[r²SCAN+rVV10] PrIrBr (P-3m1), orbitals: Br Ir Pr: monolayer Br(p) PDOS fraction at EF = 5 %, Ir s-orbital weight at EF in the free-standing layer = 0.00 %, Ir d-orbital character of the states at EF in the freestanding monolayer = 64 %, Pr s-orbital weight at EF in the free-standing layer = 7 %, Pr d-orbital character of the states at EF in the freestanding monolayer = 20 %
[HSE06+D3] CdSnSbAs (Cc): theoretical band gap = 0.4 eV